Computed values

When Na on the In site (Na_In) in zinc-blende InP in #216 is calculated with r2SCAN+rVV10 with HSE06 band edges (remark: further charges may be stable), the (-/2-) level relative to the valence band maximum is 0.74 eV and the (-/2-) level's depth below the conduction band minimum is 0.68 eV.
When Mo on Bi's site in Cs5BiMo4O16 in C2/c is calculated with r2SCAN with HSE06 band edges, the no. of unpaired electrons for defect charge +3 is 0.00, the no. of unpaired electrons for defect charge +2 is 1, the no. of unpaired electrons for defect charge +1 is 2 and the no. of unpaired electrons for defect charge 0 is 3.
When Ba on the Cs site (Ba_Cs) in CsOH·3H2O in #14 is calculated with r2SCAN+rVV10 with HSE06 band edges, the (+/0) level relative to the valence band maximum is 6.04 eV and the (+/0) level's depth below the conduction band minimum is 0.47 eV.
We ran r2SCAN+rVV10 with HSE06 band edges on S on the In site (S_In) in BiInS3 in #11 (in the growth that favours it most) and found that its formation energy at the VBM for charge state +1 is 0.76 eV, its formation energy at the VBM for charge state 0 is 1.55 eV and its formation energy at the VBM for charge state -1 is 2.60 eV.
We ran HSE on the (001) surface of Ni2Si(P2O7)2 in C2/c (ending in O over O and P, from the bulk band edges) and found that its conduction band minimum below the vacuum level is 4.7 eV.
When C on As's site in InGa3As4 in P-43m is calculated with r2SCAN+rVV10 with HSE06 band edges, the (0/-) level relative to the valence band maximum is 0.03 eV and the (0/-) level's depth below the conduction band minimum is 0.97 eV.
We ran r²SCAN on the Mn5Sn7 (100) surface in #107 (top layer half a layer of Sn, then half a layer of Mn and Mn and, on the other side, top layer half a layer of Mn, then half a layer of Sn and Mn3Sn3) and found that its mean surface energy γ is 0.80 J/m^2 and its average of the principal surface stresses (mean of both faces, tension positive) is 0.9 N/m.
We ran HSE on N on the O site neighboring N on the O site (N_O–N_O) in sapphire (Al2O3) and found that its (2+/+) level relative to the valence band maximum is 2.10 eV, its (2+/+) level's depth below the conduction band minimum is 6.00 eV, its (+/0) level relative to the valence band maximum is 2.34 eV, its (+/0) level's depth below the conduction band minimum is 5.77 eV, its (0/-) level relative to the valence band maximum is 3.59 eV and its (0/-) level's depth below the conduction band minimum is 4.51 eV.
We ran HSE on Mg on Ga's site in Ga4Sb3As in I-42m and found that its (0/-) level relative to the valence band maximum is 0.02 eV and its (0/-) level's depth below the conduction band minimum is 0.85 eV.
When an O monovacancy (V_O) in La3BO3N2 in #62 (site 4c at 0.4 0.25 0.42) is calculated with r2SCAN with HSE06 band edges (remark: further charges may be stable), the no. of unpaired electrons for defect charge +2 is 0.00, the no. of unpaired electrons for defect charge +1 is 1 and the no. of unpaired electrons for defect charge 0 is 0.00.
When Cu on Zn's site next to a vacancy of O in wurtzite ZnO in P63mc is calculated with r²SCAN, the E(d = 3.23 Å) − E(nearest pair) for q = +1 (lowest found) is 0.69 eV, the E(d = 3.79 Å) − E(nearest pair) for q = +1 (lowest found) is 0.92 eV and the E(d = 4.57 Å) − E(nearest pair) for q = +1 (lowest found) is 0.92 eV.
We ran r²SCAN on a neutral Ti monovacancy (V_Ti) in ordered TiGe1.5Si0.5 in #51 (site 2f at 0.25 0.5 0.61, Ti-rich) and found that its formation energy before relaxation is 2.68 eV and its ΔM_net is 0.0 μ_B.
When the BaWS4 (011) surface in #14 (top layer S, then S, Ba, W and S, from the bulk band edges) is calculated with r2SCAN+rVV10, the conduction band minimum below the vacuum level is 4.3 eV.
We ran r2SCAN+rVV10 on In2S3 in #8 and found that its bulk interlayer spacing is 9.01 Å and its shortest distance between atoms in adjacent layers is 3.66 Å.
When interstitial H in SrTiO3 in Imma is calculated with r2SCAN with HSE06 band edges (remark: By its imaginary polar vibration the perfect crystal would distort at 0 K, and these numbers are for the undistorted form), the (+/0) level relative to the valence band maximum is 3.38 eV and the (+/0) level's depth below the conduction band minimum is 0.00 eV.
We ran HSE on Se on Si's site next to Te on Si's site in diamond cubic Si in Fd-3m and found that its complex binding energy (isolated defects minus complex) for (Se_Si–Te_Si)²⁺ formed from Se_Si⁺ + Te_Si⁺ is 1.46 eV, its complex binding energy (isolated defects minus complex) for (Se_Si–Te_Si)⁺ formed from Se_Si⁰ + Te_Si⁺ is 1.59 eV and its complex binding energy (isolated defects minus complex) for (Se_Si–Te_Si)⁰ formed from Se_Si⁰ + Te_Si⁰ is 1.57 eV.
We ran r2SCAN+rVV10 on the Ba2Bi2O2S3 (20-1) surface in #12 (top layer S, then Bi, from the bulk band edges) and found that its conduction band minimum below the vacuum level is 3.2 eV.
When the (10-11) surface of DyAu3Al7 in R-3c (ending in Al over AuAl) is calculated with r²SCAN, the mean surface energy γ is 1.35 J/m^2 and the average of the principal surface stresses (mean of both faces, tension positive) is 0.4 N/m.
We ran r²SCAN on Ta on the Hf site neighboring a Hf monovacancy (Ta_Hf–V_Hf) in ordered Hf0.5Zr0.5O2 in #7 (an ordered alloy) and found that its metastable (-/2-) level relative to the valence band maximum is 1.03 eV and its metastable (2-/3-) level relative to the valence band maximum is 0.85 eV.
When the MnFeAl2 (010) surface in #47 (top layer half a layer of Al, then MnFe) is calculated with r²SCAN, the work function is 4.2 eV.
When the (001) surface of Ca5Zn3 in I4/mcm (ending in half a plane of Zn over 2 Ca) is calculated with r²SCAN, the Δz of surface Zn (positive away from the slab center) is -0.86 Å.
We ran r²SCAN on the (041) surface of TlFe2S2 in Cmcm (ending in S over 2 Fe and, on the other side, ending in Tl over S) and found that its mean surface energy γ is 0.52 J/m^2 and its average of the principal surface stresses (mean of both faces, tension positive) is 0.3 N/m.
We ran PBE0 on an O monovacancy neighboring an interstitial H atom (V_O–H_i) in quartz (SiO2) in #154 and found that its complex binding energy (isolated defects minus complex) for (V_O–H_i)⁺ formed from V_O⁰ + H_i⁺ is 0.83 eV and its complex binding energy (isolated defects minus complex) for (V_O–H_i)⁻ formed from V_O⁰ + H_i⁻ is 0.70 eV.
We ran r2SCAN with HSE06 band edges on S vacancy in LaAgOS in P4/nmm (in the growth that favours it most) (remark: further charges may be stable; The perfect crystal gains by a distortion that a defect or a carrier set off in another calculation, so it is probably unstable at 0 K, and these numbers are for the undistorted form) and found that its formation energy (EF = Eg/2) is 1.71 eV.